We ran r2SCAN on an O atom (bonded to 3 In and 1 Ga; 2.67 Å from the defect) at an O vacancy holding two H (charge 0; as two H on metals; the missing O was bonded to 2 In and 1 Ga; nearest metals Ga at 2.0 Å, In at 2.0 Å, In at 2.2 Å, Ga at 3.2 Å and Ga at 3.4 Å) in amorphous multicomponent oxide with In, Ga and Zn cations in a mole ratio of 3:2:1 (remark: not checked against measurements; a learned potential made the glass; with the core hole its sign may differ) and found that its ΔEB(O 1s, initial state) with respect to the pristine-film O average is -0.10 eV and its initial-state O 1s core-level binding energy shift relative to the same atom in the defect-free structure is 0.14 eV.